DFT results

amorphous Ga-Zn oxide (Ga:Zn = 5:1), O atom (neighbours Ga at 1.77 Å (which has 4 O), Ga at 1.79 Å (5 O)), defect-free, quenched sample 1, 1 eV broadening, energy scale calibrated to ZnO's measured peak
functional: r²SCAN with half a core hole
remark: not checked against measurements; a learned potential made the glass
O K-edge XANES peak height (absolute cross section, peak 1 of 2): 0.90 Mb
O K-edge absorption cross section at the 2nd of 2 peaks: 0.95 Mb

amorphous indium gallium zinc oxide with an atomic ratio of In:Ga:Zn = 10:1:1, O atom (neighbours Zn at 1.96 Å (which has 4 O), In at 2.15 Å (5 O), In at 2.27 Å (6 O), In at 2.33 Å (6 O); 2.14 Å from the defect) at an O vacancy (charge +2; the missing O was bonded to 2 In and 2 Zn; nearest metals Zn at 2.2 Å, In at 2.3 Å, In at 2.5 Å, Zn at 2.5 Å and In at 3.4 Å), broadened by 1 eV, energy scale aligned to the experimental peak of ZnO
functional: r²SCAN with a full core hole
remark: not checked against measurements; a learned potential made the glass
O K-edge XANES peak height (absolute cross section, peak 1 of 4): 0.82 Mb
O K-edge absorption cross section at the 2nd of 4 peaks: 0.73 Mb
oxygen K-edge X-ray absorption cross section at peak 3 of 4: 0.76 Mb
O K-edge NEXAFS peak height (absolute cross section, 4th of 4 peaks): 0.72 Mb

In-Zn-O in the amorphous phase (In:Zn at. ratio 2:1), O atom (neighbours Zn at 1.96 Å (which has 4 O), In at 2.04 Å (5 O), In at 2.13 Å (6 O)), no defects, quench #6, broadening = 1 eV, energy calibrated to expt. ZnO peak
functional: LAK with a full core hole on r²SCAN geometries
remark: not checked against measurements; a learned potential made the glass
O K-edge XANES peak height (absolute cross section, peak 1 of 3): 0.91 Mb
O K-edge absorption cross section at the 2nd of 3 peaks: 0.94 Mb
oxygen K-edge X-ray absorption cross section at peak 3 of 3: 0.40 Mb

amorphous indium gallium zinc oxide with an atomic ratio of In:Ga:Zn = 2:3:1, O atom (of a hydroxyl; neighbours Ga at 2.10 Å (which has 6 O), In at 2.29 Å (6 O), Zn at 2.32 Å (5 O); H at 0.989 Å; 0.99 Å from the defect) at interstitial H (charge +1; as a hydroxyl; nearest metals Ga at 2.5 Å, Zn at 2.6 Å, Zn at 2.8 Å, In at 2.9 Å and In at 2.9 Å), broadened by 1 eV, energy scale aligned to the experimental peak of ZnO
functional: r²SCAN with a full core hole
remark: not checked against measurements; a learned potential made the glass
O K-edge XANES peak height (absolute cross section, peak 1 of 2): 1.07 Mb
O K-edge absorption cross section at the 2nd of 2 peaks: 1.38 Mb

amorphous indium gallium zinc oxide with an atomic ratio of In:Ga:Zn = 2:1:1, O atom (neighbours Zn at 1.89 Å (which has 4 O), Zn at 1.89 Å (4 O), In at 2.06 Å (5 O)), no defects, quench #7, broadening = 1 eV, energy calibrated to expt. ZnO peak
functional: LAK with a full core hole on r²SCAN geometries
remark: not checked against measurements; a learned potential made the glass
O K-edge XANES peak height (absolute cross section, peak 1 of 3): 0.90 Mb
O K-edge absorption cross section at the 2nd of 3 peaks: 0.72 Mb
oxygen K-edge X-ray absorption cross section at peak 3 of 3: 0.51 Mb

In-Ga-O in the amorphous phase (In:Ga at. ratio 2:1), O atom (neighbours Ga at 1.91 Å (which has 6 O), In at 2.06 Å (5 O), In at 2.12 Å (6 O)), no defects, quench #5, broadening = 1 eV, energy calibrated to expt. ZnO peak
functional: LAK with a full core hole on r²SCAN geometries
remark: not checked against measurements; a learned potential made the glass
O K-edge XANES peak height (absolute cross section, peak 1 of 4): 0.83 Mb
O K-edge absorption cross section at the 2nd of 4 peaks: 0.72 Mb
oxygen K-edge X-ray absorption cross section at peak 3 of 4: 0.73 Mb
O K-edge NEXAFS peak height (absolute cross section, 4th of 4 peaks): 0.36 Mb

amorphous indium gallium zinc oxide with an atomic ratio of In:Ga:Zn = 1:4:1, O atom (neighbours Ga at 1.84 Å (which has 4 O), Ga at 1.95 Å (5 O), Ga at 2.06 Å (5 O); 3.13 Å from the defect) at an O vacancy (charge 0; the missing O was bonded to 1 In, 1 Ga and 1 Zn; nearest metals Ga at 1.5 Å, In at 1.6 Å, Zn at 2.2 Å, Ga at 3.3 Å and Ga at 3.6 Å), broadened by 1 eV, energy scale aligned to the experimental peak of ZnO
functional: r²SCAN with a full core hole
remark: not checked against measurements; a learned potential made the glass
O K-edge XANES peak height (absolute cross section, peak 1 of 4): 1.49 Mb
O K-edge absorption cross section at the 2nd of 4 peaks: 0.64 Mb
oxygen K-edge X-ray absorption cross section at peak 3 of 4: 0.69 Mb
O K-edge NEXAFS peak height (absolute cross section, 4th of 4 peaks): 0.46 Mb

a-InGaZnO$_{4}$ at a low density of 4.75 g/cm³, O atom (neighbours Ga at 1.89 Å (which has 4 O), Ga at 1.91 Å (4 O), Zn at 1.95 Å (4 O); 2.12 Å from the defect) at an O vacancy (charge +2; the missing O was bonded to 2 In and 1 Ga; nearest metals Ga at 2.0 Å, In at 2.4 Å, Zn at 2.8 Å, Ga at 2.8 Å and In at 2.8 Å), broadened by 1 eV, energy scale aligned to the experimental peak of ZnO
functional: r²SCAN with half a core hole
remark: not checked against measurements; a learned potential made the glass; includes a lasting rearrangement of the glass
O K-edge XANES peak height (absolute cross section, peak 1 of 3): 1.16 Mb
O K-edge absorption cross section at the 2nd of 3 peaks: 1.14 Mb
oxygen K-edge X-ray absorption cross section at peak 3 of 3: 0.60 Mb

Ga-Zn-O in the amorphous phase (Ga:Zn at. ratio 1:5), O atom (neighbours Ga at 1.95 Å (which has 4 O), Zn at 1.95 Å (4 O), Zn at 1.96 Å (4 O), Zn at 2.02 Å (4 O)), no defects, quench #3, broadening = 1 eV, energy calibrated to expt. ZnO peak
functional: r²SCAN with half a core hole
remark: not checked against measurements; a learned potential made the glass
O K-edge XANES peak height (absolute cross section, peak 1 of 2): 1.01 Mb
O K-edge absorption cross section at the 2nd of 2 peaks: 1.33 Mb

amorphous In-Ga-Zn oxide (In:Ga:Zn = 1:1:2), O atom (neighbours Zn at 1.87 Å (which has 3 O), Zn at 1.96 Å (4 O), Zn at 1.97 Å (5 O), In at 2.26 Å (5 O); 2.96 Å from the defect) at an O vacancy (charge +2; the missing O was bonded to 1 Ga and 2 Zn; nearest metals Zn at 2.4 Å, Zn at 2.5 Å, Ga at 3.0 Å, Zn at 3.1 Å and Ga at 3.3 Å), 1 eV broadening, energy scale calibrated to ZnO's measured peak
functional: LAK with a full core hole on r²SCAN geometries
remark: not checked against measurements; a learned potential made the glass
O K-edge XANES peak height (absolute cross section, peak 1 of 3): 0.97 Mb
O K-edge absorption cross section at the 2nd of 3 peaks: 0.48 Mb
oxygen K-edge X-ray absorption cross section at peak 3 of 3: 0.57 Mb

Ga-Zn-O in the amorphous phase (Ga:Zn at. ratio 1:1), O atom (neighbours Ga at 1.84 Å (which has 4 O), Ga at 1.87 Å (4 O), Zn at 1.95 Å (4 O)), no defects, quench #2, broadening = 1 eV, energy calibrated to expt. ZnO peak
functional: LAK with a full core hole on r²SCAN geometries
remark: not checked against measurements; a learned potential made the glass
O K-edge XANES peak height (absolute cross section, peak 1 of 2): 1.22 Mb
O K-edge absorption cross section at the 2nd of 2 peaks: 0.90 Mb

In-Zn-O in the amorphous phase (In:Zn at. ratio 1:1), O atom (neighbours Zn at 1.92 Å (which has 4 O), In at 2.10 Å (5 O), In at 2.25 Å (7 O)), no defects, quench #7, broadening = 1 eV, energy calibrated to expt. ZnO peak
functional: r²SCAN with half a core hole
remark: not checked against measurements; a learned potential made the glass
O K-edge XANES peak height (absolute cross section, peak 1 of 4): 1.13 Mb
O K-edge absorption cross section at the 2nd of 4 peaks: 0.73 Mb
oxygen K-edge X-ray absorption cross section at peak 3 of 4: 0.70 Mb
O K-edge NEXAFS peak height (absolute cross section, 4th of 4 peaks): 0.53 Mb

amorphous indium gallium zinc oxide with an atomic ratio of In:Ga:Zn = 1:1:4, O atom (neighbours Ga at 1.83 Å (which has 4 O), Zn at 1.93 Å (4 O), Zn at 1.94 Å (4 O)), no defects, quench #5, broadening = 1 eV, energy calibrated to expt. ZnO peak
functional: LAK with a full core hole on r²SCAN geometries
remark: not checked against measurements; a learned potential made the glass
O K-edge XANES peak height (absolute cross section, peak 1 of 3): 1.10 Mb
O K-edge absorption cross section at the 2nd of 3 peaks: 0.56 Mb
oxygen K-edge X-ray absorption cross section at peak 3 of 3: 0.45 Mb

In-Zn-O in the amorphous phase (In:Zn at. ratio 1:3), O atom (neighbours Zn at 1.92 Å (which has 4 O), Zn at 1.93 Å (4 O), In at 2.06 Å (5 O), Zn at 2.32 Å (4 O); 3.52 Å from the defect) at an O vacancy (charge +2; the missing O was bonded to 2 In and 1 Zn; nearest metals In at 2.4 Å, In at 2.4 Å, Zn at 2.7 Å, Zn at 3.0 Å and Zn at 3.4 Å), broadened by 1 eV, energy scale aligned to the experimental peak of ZnO
functional: LAK with a full core hole on r²SCAN geometries
remark: not checked against measurements; a learned potential made the glass
O K-edge XANES peak height (absolute cross section, peak 1 of 3): 0.91 Mb
O K-edge absorption cross section at the 2nd of 3 peaks: 0.82 Mb
oxygen K-edge X-ray absorption cross section at peak 3 of 3: 0.56 Mb

amorphous In-Ga-Zn oxide (In:Ga:Zn = 3:1:1), O atom (neighbours In at 2.10 Å (which has 5 O), In at 2.12 Å (5 O), In at 2.16 Å (6 O)), defect-free, quenched sample 8, 1 eV broadening, energy scale calibrated to ZnO's measured peak
functional: LAK with a full core hole on r²SCAN geometries
remark: not checked against measurements; a learned potential made the glass
O K-edge XANES peak height (absolute cross section, peak 1 of 5): 0.85 Mb
O K-edge absorption cross section at the 2nd of 5 peaks: 0.79 Mb
oxygen K-edge X-ray absorption cross section at peak 3 of 5: 0.63 Mb
O K-edge NEXAFS peak height (absolute cross section, 4th of 5 peaks): 0.66 Mb
O K-edge NEXAFS peak height (absolute cross section, 5th of 5 peaks): 0.47 Mb

In-Ga-O in the amorphous phase (In:Ga at. ratio 1:5), O atom (neighbours Ga at 1.86 Å (which has 4 O), Ga at 1.93 Å (5 O), In at 2.06 Å (5 O); 3.76 Å from the defect) at an O vacancy (charge 0; the missing O was bonded to 3 Ga; nearest metals Ga at 1.5 Å, Ga at 1.6 Å, Ga at 2.3 Å, In at 3.5 Å and Ga at 3.7 Å), broadened by 1 eV, energy scale aligned to the experimental peak of ZnO
functional: r²SCAN with half a core hole
remark: not checked against measurements; a learned potential made the glass
O K-edge XANES peak height (absolute cross section, peak 1 of 2): 1.35 Mb
O K-edge absorption cross section at the 2nd of 2 peaks: 0.68 Mb